Simulation summary

BaAu2GeTe4 in I222, (010) surface, 11.9 Å film / DFT (PBEsol) / specific surface energy: 0.21 J m⁻²
CsKNa2Te2 in No. 164, (10-10) slab, 4.6 Å thick / DFT (PBEsol) / specific surface energy: 0.45 J m⁻²
BaMgSi in No. 62, (010) slab, 11.9 Å thick / r2SCAN meta-GGA / specific surface energy: 0.80 J m⁻²
Tl2HgBr4 in No. 12, (110) slab, 8.4 Å thick / PET-MAD-S 1.6 (machine-learned potential) / specific surface energy: 0.14 J m⁻²
Sc2Ag2SnS6 in No. 12, (010) slab, 5.6 Å thick / HSEsol (remark: doubtful: it includes the strain energy of another functional's geometry) / specific surface energy: 0.96 J m⁻²
YPdBi2 in No. 129, (100) slab, 9.2 Å thick / BLYP (remark: doubtful: it includes the strain energy of another functional's geometry) / specific surface energy: 0.31 J m⁻²
Pt2NiGe4 in R-3m, (11-20) surface, 9.8 Å film / HSE06 hybrid DFT (remark: doubtful: it includes the strain energy of another functional's geometry) / specific surface energy: 1.04 J m⁻²
bismuth(III) selenide in No. 167, (0001) slab, 6.5 Å thick / DFT-LDA (remark: doubtful: it includes the strain energy of another functional's geometry) / specific surface energy: 0.42 J m⁻²
r-TiAl2, (001) slab, 12.1 Å thick / DFT-LDA (remark: doubtful: it includes the strain energy of another functional's geometry) / specific surface energy: 1.87 J m⁻²
CaY2Te3 in No. 71, (010) slab, 9.2 Å thick / DFT (PBEsol) / specific surface energy: 0.43 J m⁻²
NiSn in No. 191, (10-10) slab, 10.6 Å thick / r²SCAN+rVV10 (remark: doubtful: it includes the strain energy of another functional's geometry) / specific surface energy: 1.40 J m⁻²
perovskite sodium iron trifluoride, (100) slab, 5.7 Å thick / MACE-MPA-0 (machine-learned potential) / specific surface energy: 0.50 J m⁻²